Computed values

* MgVPd₆ intermetallic (space group P4/mmm): r²SCAN plasma energy 3.35 eV, rms electron group velocity at E_F 3.16 ×10⁵ m/s, ρλ 15.4 ×10⁻¹⁶ Ω m², minimum plasma energy ħω_p 2.40 eV, ω_p,max 3.74 eV, ρ_0λ along the best axis 13.2 ×10⁻¹⁶ Ω m²
* Sr2Pt3CuZn4 (space group P-4m2): r²SCAN plasma energy 4.18 eV, rms electron group velocity at E_F 6.09 ×10⁵ m/s, ρλ 18.8 ×10⁻¹⁶ Ω m², minimum plasma energy ħω_p 3.47 eV, ω_p,max 4.50 eV, ρ_0λ along the best axis 16.3 ×10⁻¹⁶ Ω m²
* P4 Sb1 Sr8 (space group C2/m): r2SCAN+rVV10 plasma energy 0.81 eV, rms electron group velocity at E_F 3.03 ×10⁵ m/s, ρλ 238 ×10⁻¹⁶ Ω m², minimum plasma energy ħω_p 0.77 eV, ω_p,max 0.88 eV, ρ_0λ along the best axis 191 ×10⁻¹⁶ Ω m²
* CaYPt intermetallic (space group C2/m): r²SCAN plasma energy 2.93 eV, rms electron group velocity at E_F 3.16 ×10⁵ m/s, ρλ 20.5 ×10⁻¹⁶ Ω m², minimum plasma energy ħω_p 2.55 eV, ω_p,max 3.21 eV, ρ_0λ along the best axis 18.6 ×10⁻¹⁶ Ω m²
* MgPt intermetallic (space group P4/mmm): r²SCAN plasma energy 7.49 eV, rms electron group velocity at E_F 10.9 ×10⁵ m/s, ρλ 9.96 ×10⁻¹⁶ Ω m², minimum plasma energy ħω_p 6.33 eV, ω_p,max 8.01 eV, ρ_0λ along the best axis 8.33 ×10⁻¹⁶ Ω m²
* Mg₂Rh₃In₂ intermetallic (space group R3̄m): r²SCAN plasma energy 4.88 eV, rms electron group velocity at E_F 6.37 ×10⁵ m/s, ρλ 14.3 ×10⁻¹⁶ Ω m², minimum plasma energy ħω_p 4.55 eV, ω_p,max 5.03 eV, ρ_0λ along the best axis 13.2 ×10⁻¹⁶ Ω m²
* Y₂MnGa₈ intermetallic (space group P4/mmm): r²SCAN plasma energy 3.54 eV, rms electron group velocity at E_F 5.23 ×10⁵ m/s, ρλ 22.4 ×10⁻¹⁶ Ω m², minimum plasma energy ħω_p 3.35 eV, ω_p,max 3.89 eV, ρ_0λ along the best axis 18.9 ×10⁻¹⁶ Ω m²
* As4 Ni3 Pd1 Ti1 Zr2 (space group Pm): r²SCAN plasma energy 0.94 eV, rms electron group velocity at E_F 1.96 ×10⁵ m/s, ρλ 117 ×10⁻¹⁶ Ω m², minimum plasma energy ħω_p 0.63 eV, ω_p,max 1.12 eV, ρ_0λ along the best axis 78.8 ×10⁻¹⁶ Ω m²